DFT results

orthorhombic ordered Mg0.75Cd0.25O (space group Cmmm) by DD-r2SCANH with spin-orbit coupling => computed energy gap 5.49 eV
triclinic Zr6Bi2O15 (space group P-1) by r2SCAN => mean specific surface energy of the Wulff polyhedron 0.45 J/m^2, percentage area of the main crystallographic form in the equilibrium habit 71 %, particle flatness (Wulff model) 4.73, Wulff shape elongation 1.11, degree of sphericity of the equilibrium crystal habit 0.60, formation energy E_f of 5 nm NPs -3.111 eV/atom
NiGa2 (space group Pmm2) by r2SCAN => formation energy ΔE_cp relative to the most competing phases 26 meV/atom, cohesive energy 3.78 eV/atom, DOS at E_F 0.34 per eV per atom
HfZrAs2 (space group P-6m2) by r2SCAN => modulus of rigidity 72 GPa, E-modulus 182 GPa
tetragonal CuPdFe2 (space group P4mm), (110) slab by r2SCAN => surface formation energy 1.83 J/m^2
CHA-type SiO2 by r2SCAN+rVV10 => theoretical density 1.52 g/cm3, formation energy ΔE_cp relative to the most competing phases 50 meV/atom, cohesive energy 6.51 eV/atom; vs observed: SiO2 (amorphous): cohesive energy 1851.5 kJ/mol (298 K, enthalpy of atomisation from thermochemical data); SiO2 (tridymite, orthorhombic): density 2.27 g/cm³
trigonal Sc6Cs2GeTe8 (space group P-31m) by r2SCAN+rVV10 => volume 32.8 Å³/atom
monoclinic ZrScLa2N4 (space group P2/m) by r2SCAN (remark: 99% if the elements aren't told apart) => percentage area of the main crystallographic form in the equilibrium habit 66 %
Y2NiGa (space group Amm2) by PBEsol => theoretical density 5.99 g/cm3, formation energy ΔE_cp relative to the most competing phases 50 meV/atom, DOS at E_F 0.87 per eV per atom
hexagonal Zr4HfRbO2N4 (space group P-6m2) by r2SCAN => E_f -2.14 eV/atom
cubic Co2FeTi (space group Fm-3m) by r2SCAN => E_f -0.31 eV/atom
orthorhombic Ga3PtRu2 (space group Cmmm), (151) slab by r2SCAN => surface formation energy 1.87 J/m^2
orthorhombic TiCrNaO4 (space group Pmc21) by r2SCAN => computed minimum direct energy gap 1.68 eV
orthorhombic Y3O2 (space group Immm) by r2SCAN => net spin moment 0.00 μB/atom
monoclinic Bi3YO6 (space group P21) by r2SCAN => theoretical density 7.82 g/cm3, formation energy ΔE_cp relative to the most competing phases 53 meV/atom, cohesive energy 4.70 eV/atom
Ge7Si9 (space group P1), (011) surface by r2SCAN (remark: may be polar) => surface formation energy 1.42 J/m^2
hexagonal SnPtTb (space group P-62m) by PBEsol (remark: 4f moments left out) => net spin moment 0.00 μB/atom
LuCoC2 (space group Amm2) by r2SCAN => modulus of rigidity 108 GPa, E-modulus 273 GPa
monoclinic Lu7GeNb7WO32 (space group P2) by r2SCAN => r2SCAN high-frequency relative permittivity 5.01
tetragonal Al5TaLi2 (space group P4/mmm) by r2SCAN => net spin moment 0.00 μB/atom
Cd2SiTe4 (space group I-4) by r2SCAN+rVV10 => E_f -0.33 eV/atom
cubic Zn8Ni2Li3 (space group I-43m) by r2SCAN => net spin moment 0.00 μB/atom
monoclinic Sn3O2F2 (space group C2/c) by r2SCAN+rVV10 => K_0 28 GPa
orthorhombic CrCs2O4 (space group Cmc21) by r2SCAN => E_f -2.13 eV/atom; vs observed: CrCs2O4 (orthorhombic, Pnma): formation enthalpy -1429 kJ/mol